Relaxed structures from a DFT study of the aqueous cleavage of the Si-H bond of SiH(SiH3)2-H (a cluster model of silicon) by HF2⁻; 1 further explicit water

They can include metastable forms and fragments. Learned potentials proposed many of the starting structures.

The reactants' complex (2 F, 11 H, 1 O and 3 Si atoms, charge -1, singlet), relaxed in B3LYP-D4 in a continuum of water:
17
pbc="F F F"
Si 1.305 -1.586 -0.928
Si 0.711 -0.496 1.064
Si 1.367 1.756 0.984
H -0.75 -0.617 1.307
F -1.94 0.994 -1.274
F -2.147 2.224 0.659
O -2.436 -1.585 -1.145
H 0.753 -0.871 -2.107
H 0.816 -2.99 -0.949
H 2.788 -1.608 -1.052
H 1.416 -1.157 2.198
H 0.9 2.407 -0.266
H 0.853 2.521 2.15
H 2.855 1.821 1.008
H -2.042 1.652 -0.234
H -2.215 -1.853 -0.242
H -2.235 -0.613 -1.172

The products' complex (2 F, 11 H, 1 O and 3 Si atoms, charge -1, singlet), relaxed in B3LYP-D4 in a continuum of water:
17
pbc="F F F"
Si -1.889 -0.004 0.738
Si 0.112 1.232 0.673
Si 1.755 0.688 -0.921
H -1.139 -0.164 -2.663
F 0.844 -0.152 1.705
F -0.565 2.56 -0.267
O 1.016 -2.775 1.188
H -3.036 0.626 0.022
H -2.334 -0.238 2.144
H -1.692 -1.355 0.136
H 0.448 2.147 1.797
H 1.594 -0.718 -1.388
H 3.126 0.777 -0.336
H 1.75 1.551 -2.138
H 0.327 -2.949 0.53
H -1.264 0.582 -2.585
H 0.946 -1.808 1.363

An intermediate (2 F, 11 H, 1 O and 3 Si atoms, charge -1, singlet), relaxed in B3LYP-D4 in a continuum of water:
17
pbc="F F F"
Si 1.14 0.886 -1.567
Si -0.796 -0.404 -1.298
Si -0.849 -2.017 0.399
H -2.027 -0.084 -2.075
F -1.523 0.949 -0.019
F 1.805 0.073 2.16
O -0.175 1.497 2.067
H 2.341 0.04 -1.305
H 1.27 2.102 -0.716
H 1.262 1.345 -2.984
H -0.269 -1.455 -2.322
H -1.841 -3.084 0.066
H 0.475 -2.699 0.483
H -1.184 -1.543 1.772
H 0.994 0.664 2.106
H 0.091 2.427 1.994
H -0.715 1.303 1.238
